Calculated properties

formula, space group, system, method, remark, result
disilicon dinitride oxide, #36, "Cr substitutional on Si, charge -2, spin 2, about C1 symmetry, nucleus: Si with 1 O at 1.63 Å and 3 N at 1.64 to 1.74 Å, 3.04 Å from the atom with the most spin", HSE06, -, net spin on the atom (in its Voronoi cell) 0.013 electrons; net s spin on the atom (in its PAW sphere) 0.004 electrons; net p spin on the atom (in its PAW sphere) 0.005 electrons; net d spin on the atom (in its PAW sphere) 0.002 electrons
SiBrN(CH3)2* ⟶ SiN(CH3)2* + Br* on the Si-terminated ZrSi2(021) surface (c < a < b), -, -, RPBE//rev-vdW-DF2, "the barrier may be too low, as DFT didn't follow the whole path", activation barrier from the adsorbed reactant 0.14 eV
gaseous RuH3, -, name: ruthenium trihydride, binary-encounter-Bethe (BEB) theory on G0W0 levels//ωB97X-D3(BJ), not checked against measurements, total electron-impact ionization cross section at 70 eV 8.26 Å²; total electron-impact ionization cross section at 100 eV 7.95 Å²; total electron-impact ionization cross section at 200 eV 6.30 Å²; total electron-impact ionization cross section at 500 eV 3.72 Å²; total electron-impact ionization cross section at 1000 eV 2.26 Å²
in-plane Au diffusion along the coincidence interface between Cu(111) and Si-terminated 3C-SiC(111), -, "near-coincidence 13:9 cell, rotated through 13.9°, SiC layer under -1.4% and -1.4% in-plane strain", r²SCAN, this method missed its lab check; an idealized interface, energy of the substitutional Au above the most stable state of Au there 0.00 eV; energy of the pair of substitutional Au and a vacancy on Cu sites above the most stable state of Au there 0.90 eV
amorphous In-Ga-Zn-O (In:Ga:Zn = 2:1:3), -, "Zn atom (bonded to 4 O; 2.99 Å from the defect) at an O vacancy with two H 3.6 and 3.9 Å away (charge +2; as one H on metal and a hydroxyl; the missing O was bonded to 1 In and 3 Zn; the metals nearest to the vacant site are Zn at 1.7 Å, Zn at 2.2 Å, Zn at 2.2 Å, In at 2.5 Å and Zn at 3.0 Å)", r²SCAN, "not checked against measurements; a learned potential made the glass; without the cell's charged background, about 0.2 eV higher per unit of positive charge; with the core hole its sign may differ", initial-state Zn 1s binding-energy shift (relative to its element's mean in the defect-free film) -0.13 eV; initial-state Zn 1s binding-energy shift (relative to the same atom without the defect) -0.07 eV
clean GaAs(110), -, "Cl atom (bonded to Zr; one of 2 alike) of intact adsorbed ZrCl4, surface concentration Γ = 0.74 nm⁻²", HSE06 ΔSCF on r2SCAN+rVV10 geometries, "its lab check passed, but had no case like this", "core-level Cl 2p3/2 binding energy (from the vacuum level of the adsorbate-free surface, calibrated to one measured line) 203.69 eV"
vanadium interstitial in amorphous Ti38B25N37, -, "geometry-optimized from the largest cavities, site average", r²SCAN, this method missed its lab check; a learned potential made the glass; the glass settled further at some sites; single hops understate the barrier to diffusion, barrier of the easiest single hop 2.06 eV; solution energy at the easiest hop's saddle (against bulk V) 1.34 eV
gaseous Al(acac)3, -, name: tris(acetylacetonato)aluminium, G0W0@ωB97X-D3(BJ)//ωB97X-D3(BJ), not checked against measurements, "binding energy of occupied level 20 (counted from the highest, with levels of like energy grouped) 18.9 eV; binding energy of occupied level 21 (counted from the highest, with levels of like energy grouped) 19.1 eV; binding energy of occupied level 22 (counted from the highest, with levels of like energy grouped) 22.4 eV; binding energy of occupied level 23 (counted from the highest, with levels of like energy grouped) 23.7 eV; binding energy of occupied level 24 (counted from the highest, with levels of like energy grouped) 24.4 eV; binding energy of occupied level 25 (counted from the highest, with levels of like energy grouped) 31.1 eV"